Computed values

Q: What does DFT (PBEsol) give for a (110) superlattice of rutile TiO2 and HfO2 (3 and 1 cation planes in turn, stress-free, space group Pm, the ideal rutile cell's axes a ≤ b) (remark: the same calculation in PBEsol on the r2SCAN+rVV10 structure missed its lab check; the rutile cell can't hold a distortion that may lower it)?
A: The high-frequency dielectric constant along a is 5.96, the high-frequency dielectric constant along b is 5.96 and the high-frequency dielectric constant along c is 7.28.

Q: What does DFT (PBEsol) give for anatase TiO2 with 1 Ga for Ti and 1 P for Ti in 8 formula units (lowest arrangement found, stress-free, space group P1, the ideal anatase cell's axes a ≤ b) (remark: the same calculation in PBEsol on the r2SCAN+rVV10 structure missed its lab check)?
A: The high-frequency dielectric constant along a is 5.91, the high-frequency dielectric constant along b is 5.48 and the high-frequency dielectric constant along c is 4.74.

Task: estimate the PBEsol on r2SCAN+rVV10 geometries result for perovskite SrTiO₃ with 2 substitutional Y_Sr and 1 V_Sr in 8 formula units (lowest arrangement found, stress-free, space group Pmm2, pseudocubic axes a ≤ b ≤ c) (remark: this method missed its lab check).
Answer: high-frequency dielectric constant along a 6.05, high-frequency dielectric constant along b 6.06 and high-frequency dielectric constant along c 5.17

Q: What does DFT (PBEsol) give for rutile TiO₂ ((110) film at -3% biaxial strain, space group Imma, the ideal rutile cell's axes a ≤ b) (remark: the same calculation in PBEsol on the r2SCAN+rVV10 structure missed its lab check; functionals give different space groups)?
A: The high-frequency dielectric constant along a is 6.76, the high-frequency dielectric constant along b is 6.76 and the high-frequency dielectric constant along c is 8.20.

Q: What does PBEsol on r2SCAN+rVV10 geometries give for hafnium-alloyed rutile TiO₂ containing 1 Hf in place of Ti per 8 formula units (commensurately strained (101) thin film on MoO₂, film space group P1, in the ideal rutile frame) (remark: this method missed its lab check; for one orientation of the dopants)?
A: The high-frequency dielectric constant along a is 6.12, the high-frequency dielectric constant along b is 6.38 and the high-frequency dielectric constant along c is 7.90.

Q: What does DFT (PBEsol) give for Sr₃Ti₂O₇:Ba (Ruddlesden-Popper structure, 1 Ba in place of Sr per 2 f.u.) (stress-free, space group Cmmm, the ideal Ruddlesden-Popper cell's axes a ≤ b) (remark: the same calculation in PBEsol on the r2SCAN+rVV10 structure missed its lab check)?
A: The high-frequency dielectric constant along a is 5.60, the high-frequency dielectric constant along b is 5.60 and the high-frequency dielectric constant along c is 5.30.

Task: estimate the DFT (LDA) result for perovskite-phase SrHfO₃ with Hf and O vacancies (1 and 2, respectively, per 8 formula units) (minimum-energy configuration among those sampled, fully optimized, P1 symmetry, a ≤ b ≤ c in pseudocubic notation) (remark: the same calculation in PBEsol on the r2SCAN+rVV10 structure missed its lab check).
Answer: high-frequency dielectric constant along a 4.20, high-frequency dielectric constant along b 4.18 and high-frequency dielectric constant along c 4.20

Q: What does DFT (PBEsol) give for a cell of 16 MgO formula units in the NaCl structure with 1 Be substituting for Mg ((001) film clamped to the lattice of TiN, space group Cm, pseudocubic axes a ≤ b) (remark: the same calculation in PBEsol on the r2SCAN+rVV10 structure missed its lab check)?
A: The high-frequency dielectric constant along a is 3.20, the high-frequency dielectric constant along b is 3.20 and the high-frequency dielectric constant along c is 3.20.